Simulation summary

Within ωB97X-D3(BJ), the transition state of the gas-phase oxidative addition Ru(cymene) + CH3OH → RuH(cymene)(CH3O) (triplet path; cymene: p-cymene) is found to have a r_O–H (breaking bond) of 1.39 angstrom, a breaking-bond O-H MBO of 0.36, a Ru-O distance (forming bond) of 2.06 angstrom, a Ru–O Mayer bond order (forming bond) of 0.47, a Ru-H distance (forming bond) of 1.66 angstrom and a Ru–H Mayer bond order (forming bond) of 0.60.
the transition state of the gas-phase oxidative addition Rh(EtCp)(CO) + CH3OH → RhH(CH3O)(EtCp)(CO) (along the singlet reaction coordinate) was studied in ωB97X-D3(BJ), where its r_O–H (breaking bond) equals 1.44 angstrom, its breaking-bond O-H MBO equals 0.30, its Rh-O distance (forming bond) equals 2.07 angstrom, its Rh–O Mayer bond order (forming bond) equals 0.46, its Rh-H distance (forming bond) equals 1.57 angstrom and its Rh–H Mayer bond order (forming bond) equals 0.64.